Computed values

Co2MoVP4 in #187 (+1.5% uniaxial strain along [0001]) was studied in LDA, where its lattice parameter a equals 3.218 Å, its unit-cell edge length c equals 11.08 Å, its crystal density equals 6.497 g/cc, its mean NN distance equals 2.269 Å, its minimum distance from Mo to its nearest neighbors equals 2.449 Å and its distance from molybdenum to the furthest atom in its first coordination sphere equals 2.781 Å.